Q: What does r2SCAN ΔSCF on r2SCAN+rVV10 geometries give for a surface Ga atom (bonded to H and 3 As; 0.1 Å below the adsorbate-free surface's top heavy atom) beside the adsorbed product of the step H2 → H* + H* (H2 dissociates at a bond to H) on bare GaAs(110) surface (adsorbate coverage of 0.74 per nm²) (remark: its lab check passed, but had no case like this; its calibration, in a metal, may not carry over; the product may have lower forms)?
A: The Ga 2p3/2 binding energy (referenced to the vacuum level of the adsorbate-free surface, calibrated to one measured line) is 1121.60 eV.

Q: What does PBEsol ΔSCF on r2SCAN+rVV10 geometries give for a surface Ga atom (bonded to 3 N, and to Cl of the adsorbate; level with the adsorbate-free surface's top heavy atom; one of 2 alike) beside intact adsorbed TiCl4 on bare GaN(10-10) surface (adsorbate coverage of 1.01 per nm²) (remark: its lab check passed, but had no case like this; partly dissociated, with a bond stretched by over 18%; its calibration, in a metal, may not carry over)?
A: The Ga 2p3/2 binding energy (referenced to the vacuum level of the adsorbate-free surface, calibrated to one measured line) is 1121.78 eV.

Q: What does HSE06 ΔSCF on r2SCAN+rVV10 geometries give for a surface Ga atom (bonded to 3 O, and to N of the adsorbate; 1.4 Å below the adsorbate-free surface's top heavy atom) beside the adsorbed product of the step O-H* + O-Hf(NEtMe)3* → (O)2Hf(NEtMe)2* + HNEtMe (earlier: Hf(NEtMe)4 binds at O-H and loses NEtMe as HNEtMe) on amorphous InGaZnO4 surface with OH at an areal density of 6.9 nm⁻² (adsorbate coverage of 0.86 per nm²) (remark: its lab check passed, but had no case like this; one small patch, and a learned potential made the glass; the surface is metastable, as it has a lower form; its calibration, in a metal, may not carry over; the product may have lower forms)?
A: The Ga 2p3/2 binding energy (referenced to the vacuum level of the adsorbate-free surface, calibrated to one measured line) is 1122.86 eV.

Task: estimate the PBEsol ΔSCF on r2SCAN+rVV10 geometries result for a Ga atom (bonded to 3 C, and to Ge of the surface) of intact adsorbed GaEt3 on p(2×2) asymmetric-dimer reconstruction of clean Ge(100) (adsorbate coverage of 0.78 per nm²) (remark: its lab check passed, but had no case like this; its calibration, in a metal, may not carry over; at best metastable, as a reacted form is lower).
Answer: Ga 2p3/2 binding energy (referenced to the vacuum level of the adsorbate-free surface, calibrated to one measured line) 1120.39 eV

Q: What does HSE06 ΔSCF on r2SCAN+rVV10 geometries give for a surface Ga atom (bonded to 3 As, and to Cl of the adsorbate; 0.4 Å below the adsorbate-free surface's top heavy atom) beside reacted SiCl4 (split into Cl3Si (on As) and Cl (on Ga)) on bare In0.5Ga0.5As(110) (coverage 0.69 per nm²) (remark: its lab check passed, but had no case like this; the alloy is an ordered stand-in; its calibration, in a metal, may not carry over; other products may be lower)?
A: The Ga 2p3/2 binding energy (referenced to the vacuum level of the adsorbate-free surface, calibrated to one measured line) is 1121.96 eV.

Task: estimate the PBEsol ΔSCF on r2SCAN+rVV10 geometries result for a surface Ga atom (bonded to 3 O, and to N of the adsorbate; level with the adsorbate-free surface's top heavy atom; Ga-O 1.78 to 1.88 Å, Ga-adsorbate N 2.05 Å) beside reacted SiMe2(NMe2)2 (split into C4H12NSi (on Ga and O) and C2H6N (on Ga)) on β-Ga2O3 (010) surface without adsorbates (adsorbate coverage of 0.73 per nm²) (remark: its lab check passed, but had no case like this; the surface is metastable, as it has a lower form; its calibration, in a metal, may not carry over; other products may be lower).
Answer: Ga 2p3/2 binding energy (referenced to the vacuum level of the adsorbate-free surface, calibrated to one measured line) 1122.76 eV